Simulation summary

| crystal | case | functional | remark | ionization potential (IP) [eV] |
|---|---|---|---|---|
| Hf₃S₄Se₂ | 2D form, +1.5% biaxial strain in its plane | DFT (PBEsol) | - | 6.1 |
| Sb4S3Se3 | sheet, +2% biaxial strain in its plane | DFT (PBEsol) | doubtful | 5.4 |
| BiSbSe₃ | 2D form, +2.4% biaxial strain in its plane | r2SCAN meta-GGA | doubtful | 6.0 |
| PTeBiSe₂ | 2D form | rev-vdW-DF2 | doubtful | 5.0 |
| WS₂ | 2D form | r2SCAN meta-GGA | - | 5.9 |
| PtTe₂ | 2D form | HSE06 hybrid DFT | - | 5.1 |
| ZrS2 | sheet | DFT-LDA | - | 6.5 |
| ordered W₀.₅Mo₀.₅O₂ | 2D form | optB88-vdW | - | 6.9 |